DFT-PBEsol predicts that AsAu2CuS4 (I-42m) (in the unit cell of CuAu2AsSe4) has an average DOS within approximately ±0.2 eV of the Fermi level of 0.688 states/eV per atom. DFT-HSE06 predicts that BaGe2NiRh (I-4m2) has an average DOS within approximately ±0.2 eV of the Fermi level of 0.451 states/eV per atom. mBEEF gives LaCuBN (P4/nmm) an average DOS within approximately ±0.2 eV of the Fermi level of 0.416 states/eV per atom. HISS predicts that Ag2InNi (I4/mmm) has an average DOS within approximately ±0.2 eV of the Fermi level of 0.288 states/eV per atom.